Computed values

Fe₂BiRbO₅ (Cmc2₁) by a switching path (energies and Berry phases in r2SCAN+rVV10) → intrinsic coercive field 32.5 MV/cm
SrFe2O4 (Cm) by a switching path (energies and Berry phases in r2SCAN) → intrinsic coercive field 3.1 MV/cm